Computed values

Q: What does DFT (r2SCAN) give for a neutral gallium vacancy (site 1 of 4) in rhombohedral As₂Ga₃Sb (R3, #146) (24-atom cell, from the pure elements)?
A: The formation energy E_f is 2.50 eV.

Q: What does MS1 give for the (0 1 0) surface of monoclinic In₃ScSe₆Y₂ (C2/m, #12) (6.0 Å film)?
A: The electron affinity is 3.20 eV.

Q: What does DFT (PBEsol) give for the (1 0 0) surface of tetragonal As₂IrLaRh (P4/nmm, #129) (6.5 Å film)?
A: The electronic density of states near the Fermi level (within about 0.2 eV) is 0.749 states/eV per atom.

Q: What does hybrid DFT (HSE06) give for Mn5Ga6 (Immm)?
A: The magnetization M is 1.65 Bohr magnetons per atom.

Task: estimate the WC result for Ge substituting for In in ScInMn2O6 (R3) (1 in 4).
Answer: net μ_spin per cell 33 μ_B and highest spin magnetic moment among all atomic sites 4.281 μ_B

Q: What does hybrid DFT (HSE06) give for the (100) surface of CeSiO4 (I41/amd) (10.5 Å film)?
A: The electron affinity is 5.02 eV.

Q: What does DFT (r2SCAN) give for arsenic at the germanium position (next to 1 Ge, 3 Rh and 5 Y) in triclinic Ge₃RhY₃ (P-1, #2) (1 in 12)?
A: The cell parameter a is 4.248 Å, the unit cell dimension b is 5.772 Å, the length of lattice vector c is 13.19 Å, the average nearest-neighbor distance at the 9-coordinate dopant site is 2.828 Å and the relative change in volume per atom is -0.191 %.

Q: What does DFT (PBEsol) give for trigonal C₂HfZr₃ (P-3m1, #164) (remark: doubtful: the average over energy may be far from the value at the Fermi level itself, and can even change the other way)?
A: The electronic density of states near the Fermi level (within about 0.4 eV) is 0.795 states/eV per atom.

Task: estimate the hybrid DFT (HSE06) result for Ti3Pt (Pm-3n).
Answer: electronic density of states near the Fermi level (within about 0.4 eV) 0.865 states/eV per atom

Q: What does PET-OMat-S (machine-learned potential) give for tetragonal GaGeLaPd₂ (P4/nmm, #129)?
A: The C44 is 39.36 GPa, the Voigt-Reuss-Hill Poisson ratio ν_VRH is 0.398, the longitudinal sound velocity vl (polycrystalline) is 3.966 km/s, the vt (polycrystal) is 1.634 km/s and the θD from elastic constants is 203.3 K.

Task: estimate the DFT (r2SCAN) result for orthorhombic AsCaMgPSr (Cmc2₁, #36).
Answer: cell parameter a 4.313 Å, unit cell dimension b 16.66 Å and length of lattice vector c 7.229 Å

Q: What does hybrid DFT (HSE06) give for fluorine at the sulfur position in cubic AsCu₃S₄ (P-43m, #215) (1 in 16) (remark: doubtful: the average over energy may be far from the value at the Fermi level itself, and can even change the other way)?
A: The electronic density of states near the Fermi level (within about 0.4 eV) is 0.233 states/eV per atom.

Task: estimate the vdW-DF-cx result for the (110) surface of TiPdNiAl (F-43m) (8.5 Å film).
Answer: work function 3.99 eV

Task: estimate the DFT (r2SCAN) result for the (1 0 0) surface of monoclinic CoNiSi₂ (P2₁, #4) (13.2 Å film).
Answer: electronic density of states near the Fermi level (within about 0.2 eV) 0.306 states/eV per atom

Q: What does hybrid DFT (HSE06) give for the (11-20) surface of In5NP4 (R3m) (6.1 Å film)?
A: The calculated Eg is 1.48 eV.

Q: What does hybrid DFT (HSE06) give for Nb substituting for V (site 2 of 2) in HfV2MoO10 (Pmn21) (1 in 4)?
A: The ΔE_sub is -0.60 eV.